First-principles data

[rev-vdW-DF2] clean Si(111)-2×2 with adatoms, band of the antisymmetric P-H stretch of PH2 bonded to Si (one mode per cell) at the reacting site after the step PH3(g) → PH2* + H* (at an adatom and the nearest rest atom (bare Si and bare Si)), 1.5 nm² supercell (remark: not checked against measurements; the product may have lower forms): absolute IR intensity A per cell (E-field perpendicular to the surface) = 0.0 km/mol
[rev-vdW-DF2] Co(CH₃C(O)CHC(CH₂)O) adspecies on the Si-terminated (111) surface of CoSi₂ (remark: this method missed its lab check): formation energy w.r.t. Co(s) + CH₄(g) + H₂O(g) + H₂(g) = 4.36 eV
[PBEsol (partly with r2SCAN force constants) + T-matrix and Boltzmann transport] c-boron nitride, As-for-B substitution, defect charge +1, spin moment 1 μB, 1×10²⁰ defects per cm³, phonon-electron scattering not included (remark: the same calculation in r2SCAN missed its lab check on dopants that give free carriers; the defect's scattering is probably a little low; leaves out scattering by the defect's spin or reorientation; from a small supercell, whose images affect the defect strongly): lattice thermal conductivity (LTC) at T = 200 K = 470 W m⁻¹ K⁻¹, lattice thermal conductivity (LTC) at T = 400 K = 277 W m⁻¹ K⁻¹, lattice thermal conductivity (LTC) at T = 600 K = 239 W m⁻¹ K⁻¹
[r2SCAN] the asymmetric 33.6° grain boundary (-2 -13 5)/(-3 -3 2) (Σ33) in CsCl-type RuAl: maximum interstitial hole radius, hole centre to nearest atom centre = 2.04 Å
[transition-state theory on ωB97M-V//r2SCAN+rVV10] β-Si3N4(0001) with 6.0 OH and 6.0 NH per nm², bis(acetylacetonato)dicarbonylruthenium adsorbed, 1.50 nm² cell, gas at 10 Pa (remark: not checked against measurements; the slab has a lower form): base-10 logarithm of the equilibrium fractional coverage of the intact adsorbate at 250 °C, without reactions = -7.1
[PBEsol ΔSCF on r2SCAN+rVV10 geometries] α-quartz SiO2(0001) with 9.7 geminal silanols per nm², C atom (in CF2; bonded to 2 F, and to O and Si of the surface) of reacted CF2 (turned into CHF2O (with OH from the slab, on Si)), coverage 0.70 per nm² (remark: not checked against measurements; other products may be lower): C 1s core-level shift with respect to C bound to 2 F atoms in gaseous CF₂ = -2.25 eV
[r2SCAN + Boltzmann transport with electron-phonon scattering] antiperovskite Sc3InN in Pm-3m (remark: this method missed its lab check): phonon-limited electrical resistivity at 295 K = 21.0 micro-ohm cm, EMFP at 295 K (ρλ product / phonon-limited resistivity) = 9.48 nm
[RPBE//rev-vdW-DF2] reaction Mo((CH3)3CN)2(N(CH3)2)2* → Mo((CH3)3CN)(N(CH3)2)2* + (CH3)3CN* on Mo(110) precovered with 4.6 O per nm², 1.75 nm² surface supercell (remark: the reactant is unbound in this method, so this means little): ETS − EIS, with the adsorbed reactant as initial state = 0.30 eV
[LDA] 5-layer stack of WSe2 in AbA BcB CbC BaB AbA stacking, site letters run upward through the stack, cations lowercase and anions uppercase (remark: not checked against measurements): theoretical energy gap = 0.94 eV
[optB88-vdW//rev-vdW-DF2] dissociation of cyclo[CH(SiI₃)CHCHCHCH]* into cyclo[CH(SiI₂)CHCHCHCH]* and I* on the Ni-terminated (100) slab of δ-Ni₂Si (b < a < c) (remark: not checked against measurements): energy of reaction with all species adsorbed separately = -2.14 eV
[r2SCAN+rVV10] 4-atom ruthenium cluster supported on the bare (101̄0) surface of wurtzite ZnO, most stable isomer lying flat on the surface (remark: its magnetic state differs between methods): closest Ru···Ru contact within the cluster = 2.22 Å, d_min(O_surf) = 2.16 Å, Σq_Bader over the cluster atoms = 0.84 e, ms of the cluster (Hirshfeld, net) = 6.8 Bohr magnetons, cluster–support adhesion energy, E_adh (gas-phase cluster fixed in the adsorbed geometry as reference, positive for binding) = 5.73 eV
[HSE06] wurtzite aluminum nitride in P6₃mc, no. 186, Ag-for-Al substitution, charge state -2 (remark: from a small supercell, whose images affect the defect strongly): on-site force constant of Ag along the softest direction = 7.1 eV/Å², intermediate principal on-site spring constant k_mid of silver = 7.1 eV/Å², on-site force constant of Ag along the stiffest direction = 8.6 eV/Å²
[r2SCAN] amorphous mixed oxide of indium, gallium and zinc in the atomic proportions 1:3:2, O atom (bonded to 1 In, 2 Ga and 1 Zn; to 2 Ga and 1 Zn without the defect; 3.67 Å from the defect) at an O vacancy holding two H (charge 0; as two H on metals; the missing O was bonded to 2 In, 1 Ga and 1 Zn; nearest metals In at 1.6 Å, Ga at 1.8 Å, Zn at 2.7 Å, In at 3.3 Å and Ga at 3.8 Å) (remark: such values missed their lab check; a learned potential made the glass; the structure isn't a minimum in HSE06; includes a lasting rearrangement of the glass): ¹⁷O C_Q = 2.95 MHz, asymmetry ηQ of the quadrupole coupling tensor = 0.37
[r2SCAN] wurtzite BeO in P63mc, Mg on Be's site (remark: this charge state isn't settled): d_min(Mg–O), q = +1 = 1.85 Å, off-centre displacement of the Mg atom at charge +1 = 0.11 Å
[r2SCAN with HSE06 band edges] zirconia in Pca2₁, no. 29, Ga-for-Zr substitution, optimal growth conditions for doping, Ga at -3.57 eV and Zr at -8.99 eV on a chemical-potential scale where the pure elements are 0 (remark: not checked against measurements): defect formation energy at the valence band maximum (q = +1) = 1.31 eV, defect formation energy at the valence band maximum (q = 0) = 2.53 eV, defect formation energy at the valence band maximum (q = -1) = 3.48 eV, ΔHf (EF = E_VBM + Eg/2) = 0.74 eV
[r2SCAN] rhodium aluminide in Pm3̄m, no. 221, Al antisite on the Rh site: relaxation volume in a 108-site supercell = 4.0 Å^3, Bader charge on the Al antisite = 0.96 e